Calculated properties

hexagonal C1 N1 Nb1 Y1 (space group P6̄m2)
functional: PET-MAD-S 1.6 (machine-learned potential)
Hill shear modulus: 132.9 GPa
E_VRH: 326.1 GPa
C11: 372.2 GPa
C12: 110.1 GPa
C13: 101.2 GPa
C33: 420.8 GPa

Pb4SSeTe2 (space group Imma)
functional: r²SCAN
calculated electronic band gap: 0.9 eV